DFT results

As2Na2Th (10-11) (P-3m1, trigonal), thickness t = 13.7 Å
functional: HSE06
computed smallest direct gap: 0.622 eV

Br2Pb3S2, (001) thin film, slab thickness of about 8 Å, indexed in the ordered cell, Br atoms nearest the surface replaced with I
functional: HSE06
computed smallest direct gap: 2.337 eV

MgSe3Zn2 (I-4m2, tetragonal)
functional: r2SCAN
computed smallest direct gap: 2.249 eV

AuNaSe2 (010) (P2_1/c, monoclinic), thickness t = 12.5 Å
functional: HISS
computed smallest direct gap: 0.971 eV

C3HfSi2 (100) (Imm2, orthorhombic), thickness t = 4.8 Å
functional: HSE06
computed smallest direct gap: 0.730 eV

In5PAs4 (Imm2)
functional: r2SCAN+D3(BJ)
computed smallest direct gap: 0.258 eV

zirconium tetrafluoride (ZrF4) (Ccce, orthorhombic), nanosheet, number of layers: 2
functional: LDA
computed smallest direct gap: 5.600 eV

Bi2CaF8, (100) thin film, slab thickness of about 8 Å, surface indexed in the ordered cell
functional: HSE06
computed smallest direct gap: 5.687 eV

Hf2ZrSnS8 (C2/m), sheet, 2 layers
functional: HSE06+D3(BJ)
computed smallest direct gap: 2.100 eV
hole mass (harmonic mean over directions): 0.376 m_e

AgFO (010) (C2/m, monoclinic), thickness t = 4.8 Å
functional: HISS
remark: doubtful: the cells may be in different spin or electronic states, so their differences needn't come from the stated change
computed smallest direct gap: 1.004 eV

CaFSe2Y (100) (P4/nmm, tetragonal), thickness t = 4.0 Å
functional: HSE06
computed smallest direct gap: 2.913 eV

Ag2S2SeTe (010) (Cmc2_1, orthorhombic), thickness t = 4.2 Å
functional: r2SCAN
computed smallest direct gap: 1.689 eV

Cd2HgS2Se (100) (Cmc2_1, orthorhombic), thickness t = 12.6 Å
functional: HISS
computed smallest direct gap: 2.320 eV

GeMgSr (001) (Pnma, orthorhombic), thickness t = 16.9 Å
functional: HISS
computed smallest direct gap: 0.379 eV

ordered Ba0.8Ca0.2Te (11-20) (R-3m, rhombohedral), thickness t = 9.6 Å
functional: HISS
computed smallest direct gap: 2.677 eV

AsRhS (Pca2_1, orthorhombic)
functional: HSE06
computed smallest direct gap: 2.349 eV

ordered In0.5Al0.5Se (11-20) (R3m, rhombohedral), thickness t = 3.7 Å
functional: HSE06
computed smallest direct gap: 1.430 eV

K2Na2HgAs2 (R-3m), (11-20) surface, 10.6 Å film
functional: MS0
computed smallest direct gap: 1.012 eV

CdHg2S2Se (Cmc21), (010) surface, 3.6 Å film
functional: PBEsol
computed smallest direct gap: 1.200 eV

Ba2SeTe (P4/mmm), (110) surface, 6.8 Å film
functional: optB86b-vdW
computed smallest direct gap: 2.011 eV

Al2SrTe4 (P4/nbm, tetragonal)
functional: PBEsol
computed smallest direct gap: 1.300 eV

imiterite (Ag2HgS2) (P2_1/c, monoclinic), (010) face, thickness t = 7.9 Å
functional: HSE06
computed smallest direct gap: 1.662 eV

FrLuS2 (P6_3/mmc, hexagonal)
functional: HSE12
computed smallest direct gap: 3.604 eV
hole mass (harmonic mean over directions): 0.635 m_e

BiIO2Ra (100) (Cmcm, orthorhombic), thickness t = 6.2 Å
functional: r2SCAN
computed smallest direct gap: 2.957 eV